DFT results

We ran DFT-r2SCAN on the (110) surface plane of La2AuGe [P4/mmm] (slab thickness = 7.7 Å) and found that its workfunction is 3.39 eV.
We ran DFT-HSE06 on the neutral Va_N defect (site 3 of 4) in InAl2N2P [Cm] (36-atom supercell, referenced to the pure elements) (remark: doubtful: it includes the strain energy of another functional's geometry) and found that its formation energy is 3.45 eV.
When ZrNi2Cu [I4/mmm] is calculated with DFT-PBEsol, the electronic density of states near the Fermi level (within about 0.4 eV) is 0.429 states/eV per atom.
We ran DFT-HSE06 on the Al_Ge defect in ordered Hf0.5Ti0.5Ge0.25Si1.75 [C2] (1-in-4 replacement) and found that its electronic density of states near the Fermi level (within about 0.4 eV) is 0.276 states/eV per atom.
We ran DFT-PBEsol on CrV2MoN4 [P3m1] and found that its volume is 8.6 Å³ per atom.
When a neutral Ni vacancy in Ni3N [P6322] (24-atom cell) is calculated with DFT-r2SCAN, the average outward relaxation of the first-neighbor shell around the defect is 0.064 Å and the largest atomic shift in the host crystal is 0.077 Å.
We ran MS-B86bl on the (001) surface plane of titanium aluminide [I41/amd] (slab thickness = 6.6 Å) and found that its workfunction is 4.00 eV.
When an isolated sheet of PtNb2S6 [C2/m] (2L) is calculated with r2SCAN+D3(BJ), the mean nearest-neighbour distance is 2.397 Å, the thickness t measured between outermost atomic centres is 9.498 Å and the average layer spacing d_avg is 5.868 Å.
When LaMn2Al2C [P4/mmm] is calculated with DFT-r2SCAN (remark: doubtful: the cell may not be fully relaxed), the electronic density of states near the Fermi level (within about 0.4 eV) is 0.555 states/eV per atom, the electron spin polarization in an energy window around EF is 22.02 % and the maximum atom-resolved spin moment is 2.473 μB.
We ran DFT-PBEsol on Hf3ZrO [P1] and found that its electronic density of states near the Fermi level (within about 0.4 eV) is 0.646 states/eV per atom.
When the (11-20) surface plane of PtPdAgB [R3m] (slab thickness = 4.6 Å) is calculated with DFT-PBEsol, the workfunction is 4.82 eV.
We ran DFT-PBEsol on W substituting for V in KVCl6 [F-43m] (1 in 4) (remark: doubtful) and found that its energy of substitution is 0.24 eV.
When ordered BeGeP0.5As1.5 [C2] is calculated with DFT-PBEsol, the polycrystalline shear modulus in the Voigt-Reuss-Hill approximation is 56.29 GPa, the E_Hill is 136.4 GPa and the Poisson's ratio (Voigt–Reuss–Hill average) is 0.211.
When the (110) surface plane of Mg2NbPd3 [P4/mmm] (slab thickness = 6.2 Å) is calculated with r2SCAN+D3(BJ)-ATM, the electronic density of states near the Fermi level (within about 0.2 eV) is 0.533 states/eV per atom.
We ran DFT-PBEsol on Pd4Bi4Te3Se [R3] and found that its electronic density of states near the Fermi level (within about 0.4 eV) is 0.425 states/eV per atom and its E_mix (ref. PdBiSe and PdBiTe, both P213) is 8.374 meV atom⁻¹.
We ran DFT (LDA) on Se substituting for As in In2PAs [P4/mmm] (1 in 8) and found that its electronic density of states near the Fermi level (within about 0.4 eV) is 0.510 states/eV per atom.
We ran DFT-HSE06 on the (0001) surface of Au2Ag3 [R-3m] (11.8 Å film) (remark: doubtful) and found that its workfunction is 4.58 eV.
We ran DFT-HSE06 on the (100) surface plane of copper(II) tantalate [P-1] (slab thickness = 7.3 Å) (remark: not the ground state) and found that its mean nearest-neighbour distance is 1.856 Å, its film thickness measured between the outermost atomic centers is 5.880 Å and its shortest interatomic distance is 1.793 Å.
When the In_Mo defect in molybdenum diphosphide [Cmc21] (1-in-12 replacement) is calculated with DFT-PBEsol, the energy of substitution is 4.56 eV.
When the (110) surface plane of ZrTi2Nb2N5 [I4mm] (slab thickness = 4.4 Å) is calculated with DFT-r2SCAN, the E_surf is 1.39 J/m².
We ran RS-DDH on the neutral Va_N defect in ordered Sc1.5Al1.5NO3 [C2/m] (28-atom supercell) and found that its calculated HOMO-LUMO gap is 1.315 eV, its net magnetic moment of the simulation cell (spin only) is 1 μB and its maximum atom-resolved spin moment is 0.188 μB.
When ordered HfZr0.75Ti0.25O [Cm] is calculated with vdW-DF3-opt2, the electronic density of states near the Fermi level (within about 0.4 eV) is 0.338 states/eV per atom.
We ran DFT (LDA) on the neutral Va_Ga defect (next to 1 N) in InGa2N2As [P3m1] (24-atom supercell, referenced to the pure elements) and found that its formation energy is 1.37 eV.
We ran r2SCAN+rVV10 on the Mn_Ir defect (site 2 of 2) in Zr2CrIr2CuAl2 [P-4m2] (1-in-8 replacement) (remark: doubtful: it includes the strain energy of another functional's geometry) and found that its energy of substitution is 2.21 eV.